Calculated properties

[rev-vdW-DF2] breakdown of Mo(C6H6)2 already adsorbed on molybdenum (111) into Mo(C6H6)* and C6H6* (remark: this method missed its lab check; the path may rise further; only an estimate, as no saddle converged): activation barrier from the adsorbed reactant = 1.56 eV, energy of the transition state relative to the gas-phase reactant = 0.14 eV
[r2SCAN+rVV10] zinc blende GaN with Mg on 25% of the cation sites and Mo on 8.33% of the cation sites, stress-free, one quasi-random Ga32Mg12Mo4N48 cell: effective coordination number of N = 3.8, mean bond length of N = 1.960 Å
[r2SCAN on r2SCAN+rVV10 geometries] hydrogenated amorphous silicon, with 10% H (modelled as H12Si108), reaction Si-Si + HCl → Si-Cl + H-Si of one molecule with one Si-Si bond, at one 2.29 Å bond picked as typical, with the attacked Si bonded to 1 H and 3 Si, and the leaving Si to 4 Si at angles of 103°, 113° and 123° to the bond (remark: the same calculation in r2SCAN+rVV10 missed its lab check on reaction energies; a learned potential made the glass; other bonds change too; some cells of the glass have a lower form; the attacked bond doesn't fully break): reaction energy (from the free gas and the empty glass, negative if favourable) = 0.98 eV
[rev-vdW-DF2] atomic Cl adsorbed on Ru/Si-terminated CsCl-type RuSi(110) precovered with 12.3 F per nm², 0.97 nm² cell (remark: the surface itself rearranges; the layer rearranges into a lower form than its reference; the layer has a lower arrangement that the search missed; may include a further rebuilding of the surface): net Bader charge on the adsorbate = -0.45 e, work function change on adsorption = -0.05 eV, highest harmonic wavenumber of the adsorbate = 245 cm-1
[PBEsol ΔSCF on r2SCAN+rVV10 geometries] clean β-Si3N4(0001) slab, N atom (in C10H29N5Ta; bonded to 2 C and Ta, and to Si of the surface; N-C 1.48 to 1.49 Å, N-Ta 2.58 Å, N-surface Si 1.80 Å) of reacted Ta(NMe2)5 (split into C8H23N4Ta (on N and Si), H (on N) and C2H6N (on Si)), coverage 0.67 per nm² (remark: its lab check passed, but had no case like this; the surface is metastable, as it has a lower form; other products may be lower): core-level N 1s binding energy (from the vacuum level of the adsorbate-free surface, calibrated to one measured line) = 405.00 eV, core-level N 1s binding-energy shift (relative to the substrate's own line) = 2.19 eV
[ωB97M-V/SMD//B3LYP-D4] aqueous cleavage of the Si-O bond of Si(CH2NH2)(OH)2-OSiH3 (a cluster model of a low-k film or a silane's monolayer) by HF2⁻, 3 further explicit waters, etchant at 1 mol/L, associative path (remark: this method missed its lab check): log10 of the second-order Eyring rate constant per bond in L mol⁻¹ s⁻¹ (25 °C, dilute limit) = 8.3
[r2SCAN+rVV10] vacancy-compensated Al-doped Pca2₁ HfO2, Al on 12.5% of cation sites and vacancies on 3.12% of O sites, (111) film at 0% biaxial strain, one quasi-random Hf28Al4O62 cell, uniform polarization reversal through the tetragonal structure (remark: not checked against measurements; a more distorted form of the stress-free polar phase is lower; the tetragonal structure is distorted; the reversed state isn't stable): barrier to reach the tetragonal phase = 16.1 meV per formula unit
[DD-PBE0 on HSE06 geometries] 4H-SiC [No. 186], vanadium at the Si position complexed with Ge at the Si position, 4H polytype, charge 0, spin 1/2, on the hexagonal site of Si and the quasi-cubic site of Si, about Cs symmetry, nucleus: Si with 4 C at 1.86 to 1.89 Å, 3.13 Å from the atom with the most spin, mean of 2 alike: net spin on the atom (in its Voronoi cell) = 0.009 electrons
[LAK ΔSCF on r2SCAN geometries] amorphous In-Zn oxide (In:Zn = 5:1), O atom (neighbours Zn at 1.98 Å (which has 4 O), In at 2.11 Å (5 O), In at 2.22 Å (6 O), In at 2.26 Å (4 O); 2.67 Å from the defect) at an O vacancy holding one H (charge +1; as H on metal; the missing O was bonded to 4 In; nearest metals In at 2.0 Å, In at 2.4 Å, In at 2.4 Å, In at 2.9 Å and In at 3.4 Å) (remark: not checked against measurements; a learned potential made the glass; without the cell's charged background, about 0.2 eV higher per unit of positive charge): core-level O 1s binding-energy shift (relative to its element's mean in the defect-free film) = 0.70 eV
[G0W0@ωB97X-D3(BJ)//ωB97X-D3(BJ)] gaseous GaMe(dmae), name: (2-dimethylaminoethoxo)(methyl)gallium (remark: not checked against measurements): binding energy of occupied level 1 (counted from the highest, with levels of like energy grouped) = 6.5 eV, binding energy of occupied level 2 (counted from the highest, with levels of like energy grouped) = 9.1 eV, binding energy of occupied level 3 (counted from the highest, with levels of like energy grouped) = 9.4 eV, binding energy of occupied level 4 (counted from the highest, with levels of like energy grouped) = 9.6 eV, binding energy of occupied level 5 (counted from the highest, with levels of like energy grouped) = 9.9 eV, binding energy of occupied level 6 (counted from the highest, with levels of like energy grouped) = 10.1 eV
[r2SCAN with HSE06 band edges] rhombohedral YOF [No. 166], Bi at the Y position (Bi(Y)) (remark: a further charge may be stable; the carriers may be the host's own; a charge may not be stable): highest stable charge = 2 e
[optB86b-vdW on r2SCAN geometries] TiSi [No. 62], vacancy-assisted Mo migration, on Ti's site, paired with a vacancy of Ti, axes b < c < a (remark: not checked against measurements; activation energies built on it missed their lab check): migration barrier (along [010]) = 3.75 eV, upper bound on the migration barrier (in all three dimensions) = 3.97 eV, top of the highest hop in which the guest moves (above the lowest guest-vacancy pair) = 3.75 eV
[r2SCAN] Si dangling bond back-bonded to two C and one O near the SiO2/3C-SiC(001) interface, 0.7 Å into the 3C-SiC from interface 1 (remark: one site in one model; the same calculation in HSE06 failed its lab check): transition level above valence band of 3C-SiC (+1/0) = 0.99 eV
[rev-vdW-DF2] SiH2SiH2 adsorbed on Si-terminated Mo3Si(110) precovered with 17.7 F per nm², 1.35 nm² cell (remark: the surface itself rearranges; only a state on top of the layer, and a chemisorbed one may have been missed): longest Si-H bond length within the adsorbate = 1.49 Å, Si-Si bond length within the adsorbate = 2.18 Å
[LDA] anatase TiO2 with 1 W for Ti and 2 N for O in 16 formula units, lowest arrangement found, stress-free, space group Pm, the ideal anatase cell's axes a ≤ b (remark: the same calculation in r2SCAN+rVV10 missed its lab check): soft-mode frequency along a = 244 cm-1, soft-mode frequency along b = 227 cm-1, soft-mode frequency along c = 341 cm-1, soft-mode share of the ionic permittivity along a = 0.57, soft-mode share of the ionic permittivity along b = 0.10, soft-mode share of the ionic permittivity along c = 0.48
[r2SCAN] AlN [No. 216], in shear on (111) along [-1-12], other stresses relaxed (remark: this method missed its lab check; in r2SCAN an instability sets in before the peak): ideal shear strength (first peak of the true stress) = 37.4 GPa, ratio of the ideal strength to the shear modulus = 0.401
[HSE06-D3(BJ)//r2SCAN+rVV10] α-cristobalite SiO2(101) with 4.9 single silanols per nm², reaction Ta-O-H* + SiCl4 → Ta-O-SiCl3* + HCl (next cycle's ligand exchange; following O-H* + TaCl5 → O-TaCl4* + HCl and then O-TaCl4* + H2O → O-TaCl3(OH)* + HCl and then O-TaCl3(OH)* + H2O → O-TaCl2(OH)2* + HCl and then O-TaCl2(OH)2* + H2O → O-TaCl(OH)3* + HCl and then O-TaCl(OH)3* + H2O → O-Ta(OH)4* + HCl; the grafted Ta is bonded to one O and one OH of the surface), 1.63 nm² cell (remark: not checked against measurements): adsorption energy before reaction (negative if bound) = -0.65 eV, reaction energy (from the separated reactants to the separated products) = -0.49 eV, reaction energy (from the separated reactants to the separated products, at the best site found) = -0.75 eV, reaction energy (from the separated reactants to the adsorbed products, before desorption) = -0.80 eV, desorption energy of the gaseous product = 0.31 eV
[PBEsol] S diffusion along the coincidence interface of Cu(111) with Si-terminated 3C-SiC(111), matched at 13:9 surface cells, rotated by 13.9°, SiC strained by -1.4% and -1.4% (remark: the same calculation in r2SCAN missed its lab check; an idealized interface): segregation energy from its most stable site in bulk Cu (negative if bound) = -1.15 eV
[r2SCAN] non-crystalline Ga-Zn oxide of metal composition Ga:Zn = 1:2, O atom (bonded to 2 Ga and 2 Zn; 2.79 Å from the defect) at an O vacancy holding one H (charge -1; as H on metal; the missing O was bonded to 2 Ga and 1 Zn; nearest metals Zn at 1.8 Å, Ga at 1.9 Å, Ga at 2.1 Å, Zn at 2.7 Å and Ga at 3.4 Å) (remark: such values missed their lab check; a learned potential made the glass; metals trap two of the electrons, and in HSE06 such forms are almost never as stable as charge +1): quadrupole coupling C_Q of ¹⁷O = 2.33 MHz, field-gradient asymmetry η = 0.42
[HSE06] AlInP2 [No. 115], Sn at the In position (Sn(In)) (remark: a lower state may be missing; a charge may not be stable; a further charge may be stable; this method missed its lab check): lowest stable charge = -1 e
[r2SCAN+rVV10 with HSE06 band edges] ZnMgSe2 [No. 115], Ru interstitial (Ru(i)), an ordered alloy (remark: a lower state may be missing; such peaks were too low in GaN): emission peak if radiative (electron capture at charge +2) = 1.25 eV
[RPBE] single indium adatom at the B-type step edge, with its triangular microfacet, on gold (111) (remark: the same calculation in r2SCAN+rVV10 missed its lab check on metal adatoms): adsorption energy at the step's foot, from the free atom (negative if bound) = -2.607 eV
[r2SCAN ΔSCF] CaF2 [Fm-3m], O on F's site next to Y on Ca's site, charge 0, atom: O with 1 Y at 2.09 Å and 3 Ca at 2.30 Å, part of the defect (remark: such values missed their lab check): core-level O 1s binding-energy shift (relative to O on F's site at charge -1) = 1.32 eV, initial-state part of the O 1s shift (relative to O on F's site at charge -1) = 1.31 eV, final-state (screening) part of the O 1s shift (relative to O on F's site at charge -1) = 0.01 eV
[HSE06//r2SCAN+rVV10] GaN(10-10) with one NH2 on each top Ga and one H on each top N, after 4.1 NH2 per nm² are replaced by Cl, 0.99 nm² cell: highest occupied level of the slab's upper half (relative to vacuum) = -6.64 eV, lowest unoccupied level of the slab's upper half (relative to vacuum) = -2.93 eV